Crystal  Space group  Method  Remark  Enthalpy of formation [eV per atom]
Au2SnBi  P-6m2  BLYP  doubtful: it includes the strain energy of another functional's geometry  0.0
GaRh₂CaGe  I4mm  r2SCAN+SOC  doubtful: it includes the strain energy of another functional's geometry  -0.8
Sr₃SSe₂  Immm  rSCAN  doubtful: it includes the strain energy of another functional's geometry  -2.4
Cu₂MgSe₂  R3̄m  r²SCAN  -  -0.6